Calculated properties

GaN(0001) with 1.9 × 10¹⁴ HCl/cm² adsorbed on an initial termination of 75% Ga–NH2 and 25% Ga–NH3, reaction HCl(g) → HCl(surface, split or whole), 1.05 nm² surface cell by rev-vdW-DF2//r2SCAN+rVV10 (remark: not checked against measurements; a rebuilt layer, which a real surface needn't reach; the polar slab has an unscreened field) → average ΔE of reaction over the coverage range from zero to the present coverage -1.46 eV, avg. reaction energy, initial coverage 1.0 nm⁻², final coverage as stated -1.61 eV
1.3×10²¹ cm⁻³ Cd-doped SiC (polytype 4H, P63mc, C-site dopant fraction 2.78%), uncharged dopants in a regular array, each on a hexagonal site next to 4 silicon atoms, r2SCAN lattice as before doping, 3m symmetry at the dopant, SOC ignored by LAK on r2SCAN geometries (remark: not checked against measurements; another form is close in energy, and other methods may prefer it; one dopant per cell can't show mixed charge states) → number of free carriers each dopant contributes to the host bands 0.00
rock salt Al0.67Sc0.33N with Zn on 2.08% of the cation sites and Si on 2.08% of the cation sites, stress-free, one quasi-random Al30Sc16SiZnN48 cell by HSE06 on r2SCAN+rVV10 geometries (remark: the same calculation in r2SCAN+rVV10 missed its lab check) → relative energy with respect to the wurtzite phase 131.6 meV per formula unit
diamond cubic Si (Fd-3m), Ga_{Si}–Ga_{Si} complex, μ_tot(q = 0) = 0 μB, μ_tot(q = -1) = 1 μB by DFT (r2SCAN) (remark: such values missed their lab check) → E_rel (q = 0, from the q = -1 geometry) 0.13 eV, S (q = 0, from the q = -1 geometry) 8.4, effective phonon energy at charge 0, 0/-1 configuration coordinate 15 meV, E_rel (q = -1, from the q = 0 geometry) 0.23 eV, S (q = -1, from the q = 0 geometry) 9.7, effective phonon energy at charge -1, 0/-1 configuration coordinate 23 meV
a-InGaZnO4 with 6.9 surface OH sites per nm², band of the bend of OH bonded to two Zn (the lower in wavenumber of 2 such; one mode per cell) at the reacting site after the step O-AlCl2* + H2O → O-AlCl(OH)* + HCl (earlier: AlCl3 monomer binds at O-H and loses Cl as HCl), cell area 1.2 nm² by r2SCAN+rVV10 (remark: one small patch, and a learned potential made the glass; noisy force constants; the product may have lower forms) → weight of the assigned motion in the band 50 %
the reaction N2O* → NO* + N* on Mo(110) precovered with 10.7 CO per nm², 1.12 nm² cell by harmonic transition-state theory on optB88-vdW//rev-vdW-DF2 (remark: the same calculation in rev-vdW-DF2 missed its lab check on clean surfaces' barriers; the barrier may be too high, as the path starts above the reactants' lowest state; any barrier to entering the layer is left out) → decadic logarithm of the reactive sticking coefficient at 300 °C in the absence of blocking by the layer 0.0
Al2O3 on gallium-terminated (001) GaSb, O atom (bonded to 1 Al at 1.71 Å and 2 Ga at 1.97 to 2.03 Å; 0.4 Å into the GaSb from the interface) in a stack by hybrid DFT (HSE06) (remark: one small model of the interface) → O IAO charge (ground state) -0.90 e
amorphous Al2O3 with 7.2 F per nm², F atom (bonded to C, and to Al of the surface) of intact adsorbed hexafluorobutadiene, coverage 0.90 per nm² by r2SCAN ΔSCF on r2SCAN+rVV10 geometries (remark: its lab check passed, but had no case like this; one small patch, and a learned potential made the glass; the surface is metastable, as it has a lower form) → F 1s binding energy (referenced to the vacuum level of the adsorbate-free surface, calibrated to one measured line) 694.74 eV